First-principles data

HSE run on 4H-BaCrO₃ (P6₃/mmc), V_{Cr}⁰, pure-element reservoirs, 40-atom supercell (remark: not the ground state; doubtful: it includes the strain energy of another functional's geometry) finished: formation energy E_f = 6.7 eV
GGA-PBEsol run on Ba1 O3 Sn2 (C2), Snᵢ⁰, pure-element reservoirs, 36-atom supercell finished: formation energy E_f = 2.3 eV
GGA-PBEsol run on Y8PTe4Se3 (R-3m), neutral Y vacancy (next to 3 Se and 3 Te), 32-atom cell, from the pure elements finished: formation energy E_f = 1.3 eV
GGA-PBEsol run on NbVGe2Sb2 (P4mm), neutral Nb vacancy, 24-atom cell, from the pure elements finished: formation energy E_f = 2.3 eV
GGA-PBEsol run on In1 Ir4 Ti3 (P4/mmm), V_{Ti}⁰ (site 2 of 3), pure-element reservoirs, 32-atom supercell finished: formation energy E_f = 2.3 eV
GGA-PBEsol run on ordered Mo₀.₅W₀.₅O₃ (P4mm), V_{Mo}⁰, pure-element reservoirs, 32-atom supercell (remark: doubtful: the cell's symmetry or starting geometry may have kept it from a lower structure) finished: formation energy E_f = 15.6 eV
DFT-LDA run on Al5PAsSb3 (R3m), neutral As vacancy, 40-atom cell, from the pure elements (remark: doubtful: it includes the strain energy of another functional's geometry) finished: formation energy E_f = 3.7 eV
rev-vdW-DF2 run on WSn3S4Se4 (R3m), neutral S vacancy (next to 3 Sn), 48-atom cell, from the pure elements (remark: doubtful: it includes the strain energy of another functional's geometry) finished: formation energy E_f = 0.0 eV
GGA-PBEsol run on As1 B6 N3 P2 (P3m1), P_{B}⁰ (site 5 of 6), pure-element reservoirs, 48-atom supercell finished: formation energy E_f = 4.8 eV
r2SCAN+D3(BJ)-ATM run on Y4ScSe7 (Cm), neutral Sc-on-Y antisite (site 3 of 4), 36-atom cell, from the pure elements (remark: doubtful: it includes the strain energy of another functional's geometry) finished: formation energy E_f = 1.0 eV
MACE-MPA-0 (machine-learned potential) run on Mg3 O1 Sc6 (R3̄m), Mg_{Sc}⁰ (site 1 of 2), pure-element reservoirs, 40-atom supercell finished: formation energy E_f = 0.2 eV
r2SCAN+SOC run on Ba2 Ir3 Rh1 Sn4 (P4̄m2), V_{Sn}⁰ (site 3 of 3), pure-element reservoirs, 30-atom supercell (remark: doubtful: it includes the strain energy of another functional's geometry) finished: formation energy E_f = 3.2 eV